Computed values

HSE06-D3(BJ)//r²SCAN+rVV10 gives the reaction MoF6 → MoF5* + F* (dissociative adsorption) on α-Al2O3(0001) with no adsorbates (lateral cell area of 1.37 nm²) (remark: r2SCAN+rVV10 missed its lab check on barriers; a barrierless path may exist; a lower path may exist; the path was followed in a higher electronic state; the saddle covers only part of the step; the saddle may be that of another motion) an energy of the transition state above the separated reactants of -0.55 eV.

HSE06-D3(BJ)//r²SCAN+rVV10 with a ωB97M-V cluster correction gives the etch step (*Ge)SiCl3 + Cl(g) → *Ge• + SiCl4(g) (Cl• breaking the last Si-Ge back bond, from the Si side; once the site has reacted with 2 Cl2; Ge in place of three of the site's Si neighbours) on Si(100)-(2×1):Cl with one Cl on each dimer atom (A = 1.18 nm² per surface cell) (remark: r2SCAN+rVV10 missed its lab check on barriers; a lower path may exist; includes the strain of a crowded layer; semilocal DFT tends to lower or remove radicals' barriers; without the halogen atom's spin-orbit coupling) a ΔE_TS (relative to the separated reactants) of 0.61 eV.

r²SCAN+rVV10 predicts that the reaction Hf(NMe2)4 → Hf(NMe2)3* + NMe2* (Hf(NMe2)4 = tetrakis(dimethylamido)hafnium) at a full inhibitor layer of butanethiol (bound by BuSH → C4H9S* + ½ H2; 5.7 per nm²), less one molecule per cell, on clean Ru(0001) (slab cell with a surface area of 1.57 nm²) (remark: not checked against measurements; from a constrained structure, not a true saddle) has a saddle-point energy relative to the isolated reactants of 4.49 eV, an activation barrier from the adsorbed state of 5.15 eV and a ΔE_TS, inhibited minus uninhibited surface, each at its best site of 7.69 eV.

r²SCAN+rVV10 gives the reaction MoO2Cl2 → MoO2Cl* + Cl* at a full inhibitor layer of acetic acid (bound by AcOH → C2H3O2* + ½ H2; 7.4 per nm²), less one molecule per cell, on bare W(110) (1.48 nm² cell) (remark: not checked against measurements; an unconfirmed saddle; the inhibitors move aside, over an unknown barrier) a saddle-point energy relative to the isolated reactants of 0.27 eV and an activation barrier from the adsorbed state of 1.87 eV.

optB88-vdW//r²SCAN+rVV10 gives the reaction N-H* + MoO2Cl2 → N-MoO2Cl* + HCl at a full inhibitor layer of butylamine (bound by BuNH2 → C4H11N*; 1.7 per nm²), less one molecule per cell, on a-Si3N4 with 4.3 NH2/nm² and 4.3 NH/nm² (slab cell with a surface area of 1.16 nm²) (remark: not checked against measurements; from a constrained structure, not a true saddle; its edge-sharing tetrahedra may be unusually reactive; one patch of a glass that a learned potential made; the products lie above the transition state; the slab has a lower form) a saddle-point energy relative to the isolated reactants of -1.11 eV.

rev-vdW-DF2//r²SCAN+rVV10 predicts that the reaction N-H* + HfCl4 → N-HfCl3* + HCl on amorphous Si2N2O substrate exposing 1.7 NH2, 3.4 OH and 3.4 NH sites per square nanometer (slab cell with a surface area of 1.18 nm²) (remark: r2SCAN+rVV10 missed its lab check on barriers; a lower path may exist; its edge-sharing tetrahedra may be unusually reactive; one patch of a glass that a learned potential made; the slab has a lower form) has a saddle-point energy relative to the isolated reactants of -0.07 eV.

optB88-vdW//r²SCAN+rVV10 gives the reaction Ru(tmm)(CO)3 → Ru(tmm)(CO)2* + CO (Ru(tmm)(CO)3 = tricarbonyl(trimethylenemethane)ruthenium) at a full inhibitor layer of trimethoxy(propyl)silane (bound by Si(nPr)(OMe)3 + H* → SiC5H13O2* + CH4O; 1.8 per nm²), less one molecule per cell, on H/O/TiN(111) with a full O layer on the next-layer N sites and an H:O ratio of 1:3, H sitting on O (slab cell with a surface area of 1.62 nm²) (remark: not checked against measurements; a spectator ligand has slipped on or left its metal; from a constrained structure, not a true saddle; other bonds change too; the top may be a constrained point on the way into the layer) a saddle-point energy relative to the isolated reactants of 1.09 eV, an activation barrier from the adsorbed state of 2.08 eV and a ΔE_TS, inhibited minus uninhibited surface, each at its best site of 0.18 eV.

r²SCAN+rVV10 gives the reaction [C8H20NSi]* + HfCl4 → Cl* + [C8H20NSi]HfCl3* at a full inhibitor layer of butyl(dimethylamino)dimethylsilane (bound by SiMe2(nBu)(NMe2) → SiC8H20N* + ½ H2; 1.3 per nm²) on clean Cu(111) (slab cell with a surface area of 1.48 nm²) (remark: not checked against measurements) a saddle-point energy relative to the isolated reactants of 0.54 eV, an activation barrier from the adsorbed state of 1.11 eV and a ΔE, separated reactants → adsorbed products of 0.28 eV.